GGA-PBEsol run on ZrCo₂Sb₂ (space group I4/mmm) finished: bulk modulus = 136 GPa
vdW-DF2 run on BaAuCu (space group P6̄m2) finished: energy of formation = -0.74 eV/atom
PET-OMAD-S (machine-learned potential) run on CaAuAs (space group I4₁md) finished: energy of formation = -0.82 eV/atom
r²SCAN run on MgCdSSe (space group P3m1), +1% biaxial strain in the (0001) plane finished: lattice constant a = 4.230 Å, lattice constant c = 20.20 Å, density = 3.943 g/cm³, mean distance to the nearest neighbour = 2.559 Å, shortest distance from Mg to its first shell of neighbours = 2.524 Å, longest distance from Mg to its first shell of neighbours = 2.588 Å
PET-OMAD-S (machine-learned potential) run on half-Heusler LiAlSn (space group F4̄3m) (remark: without LO-TO splitting) finished: top optical phonon = 282 cm-1
GGA-PBEsol run on Rh₂AlSi₂ (space group P3̄m1) finished: density of states within about 0.2 eV of the Fermi level = 0.227 states/eV per atom, shear modulus (Hill average) = 63.16 GPa, Young's modulus (Hill average) = 169.9 GPa, elastic constant C11 = 263.7 GPa, elastic constant C12 = 105.5 GPa, elastic constant C13 = 143.4 GPa
HSE run on ZrTiTa2Mo6 (space group Amm2), -1.5% biaxial strain in the (001) plane, other dimensions held finished: density of states within about 0.2 eV of the Fermi level = 0.658 states/eV per atom
GGA-PBEsol run on yttrium chromite (YCrO₃) (space group R3̄c) (remark: not the ground state) finished: energy of formation = -2.80 eV/atom
PET-MAD-S 1.6 (machine-learned potential) run on Al₄Sn₂TeS (space group I4̄) finished: bulk modulus = 48 GPa
PET-OMat-S (machine-learned potential) run on MnFe₂Ni (space group I4/mmm) finished: lowest optical phonon at the zone centre (negative if imaginary) = 193.8 cm⁻¹
GGA-PBEsol run on BAl3PSb3 (space group R3m) finished: volume = 24.7 Å³/atom
SevenNet-l3i5 (machine-learned potential) run on Bi₂Si₂O₇ (space group C2/m) finished: energy of formation = -2.10 eV/atom
PET-MAD-S 1.6 (machine-learned potential) run on La₇In (space group Fm3̄m), +1.5% uniaxial strain along [110] (remark: doubtful: this method may have relaxed the cell to another structure than the given one) finished: lowest optical phonon at the zone centre (negative if imaginary) = -31.67 cm⁻¹
r²SCAN run on Sr2HgO2Cl2 (space group C2/m), -1% biaxial strain in the (001) plane finished: lowest optical phonon at the zone centre (negative if imaginary) = 46.43 cm⁻¹, mean electronic relative permittivity = 3.345, long-wavelength refractive index (mean over directions) = 1.829
r²SCAN run on HfMoGaC (space group P-3m1) finished: phonon-limited resistivity at 300 K = 38.2 μΩ cm
GGA-PBEsol run on Cd₄HgS₂Se₃ (space group R3m) finished: volume = 26.9 Å³/atom